First-principles data

[r2SCAN+rVV10] clean Ir(111) surface, Cl atom (in Cl3Sn; bonded to Sn, and to Ir of the surface; one of 3 alike) of reacted SnCl4 (split into Cl3Sn (on Ir) and Cl (on Ir)), coverage 0.98 × 10¹⁴ cm⁻² (remark: other products may be lower): bond length d(Cl-Sn) = 2.79 Å, adsorbate–surface Cl–Ir bond length = 2.39 Å, vertical offset Δz from the highest non-H atom of the pre-adsorption surface = 2.4 Å
[r2SCAN+rVV10] SiO₂(101) (α-cristobalite, single SiOH: 4.9 nm⁻²), Cl atom (bonded to Sn; 1.4 Å above the adsorbate-free surface's top heavy atom; one of 3 alike) of intact adsorbed SnCl4, coverage 0.61 × 10¹⁴ cm⁻²: bond length d(Cl-Sn) = 2.33 Å
[r2SCAN+rVV10] bare Si(100), with buckled dimers (p(2×2)), Cl atom (in Cl2Sn; bonded to Sn, and to Si of the surface; one of 2 alike) of reacted SnCl4 (split into Cl2Sn (on Si) and 2 × Cl (on Si)), coverage 0.85 per nm² (remark: other products may be lower): bond length d(Cl-Sn) = 2.74 Å, adsorbate–surface Cl–Si bond length = 2.29 Å, vertical offset Δz from the highest non-H atom of the pre-adsorption surface = 1.4 Å